r2SCAN predicts that an O atom (bonded to 1 In and 2 Ga; 3.06 Å from the defect) at interstitial H (charge -1; as H on metal; nearest metals Ga at 1.9 Å, In at 1.9 Å, Ga at 3.0 Å, Ga at 3.2 Å and Ga at 3.5 Å) in amorphous indium-gallium oxide (1:5 In:Ga) (remark: such values missed their lab check; a learned potential made the glass; usually not the lowest form at this charge) has a quadrupole coupling C_Q of ¹⁷O of 4.62 MHz and a field-gradient asymmetry η of 0.58.
LAK on r²SCAN geometries gives an O atom (bonded to 3 In and 1 Zn at 1.89 to 2.41 Å) in amorphous In-Ga-Zn oxide (In:Ga:Zn = 3:2:1) (defect-free, quenched sample 8) (remark: such values missed their lab check; a learned potential made the glass) a quadrupole coupling C_Q of ¹⁷O of 2.26 MHz.
LAK on r²SCAN geometries predicts that an O atom (bonded to 1 In, 2 Ga and 1 Zn; 3.19 Å from the defect) at interstitial H (charge -1; as H on metal; nearest metals Zn at 1.9 Å, In at 1.9 Å, Zn at 2.2 Å, Zn at 2.5 Å and Zn at 3.2 Å) in amorphous mixed oxide of indium, gallium and zinc in the atomic proportions 1:1:4 (remark: such values missed their lab check; a learned potential made the glass; usually not the lowest form at this charge; includes a lasting rearrangement of the glass) has a quadrupole coupling C_Q of ¹⁷O of 2.56 MHz.
LAK on r²SCAN geometries predicts that an O atom (bonded to 1 In and 2 Zn; to 2 In and 2 Zn without the defect; 3.64 Å from the defect) at an O vacancy holding two H (charge +2; as one H on metal and a hydroxyl; the missing O was bonded to 1 In and 2 Zn; nearest metals Zn at 1.9 Å, Zn at 2.0 Å, In at 2.2 Å, Zn at 2.7 Å and Zn at 3.1 Å) in amorphous mixed oxide of indium, gallium and zinc in the atomic proportions 5:1:6 (remark: such values missed their lab check; a learned potential made the glass) has a quadrupole coupling C_Q of ¹⁷O of 5.62 MHz.